{"formula": "Sc2Sb6SeSTe10", "case": "ultrathin sheet", "xc": "DFT (PBEsol)", "mixing enthalpy ΔH_mix with respect to ScSb3SeTe5 and ScSb3STe5 in the same 2D structure [meV/atom]": 0.002}